{"formula": "K3Ag2MgF9", "sg": "P4/mmm", "xc": "r2SCAN", "shortest Mg–F distance [Å]": 1.93, "shortest Ag–F distance [Å]": 2.10, "shortest K–F distance [Å]": 2.88}